w-BN, Cr$_{B}$ defect, 1 in 24 | DD-RSH-CAM | computed E$_{LUMO}$ − E$_{HOMO}$ 4.453 eV | total magnetization of the cell 3 μ_B | largest single-site spin moment (m$_{max}$) 2.826 μ_B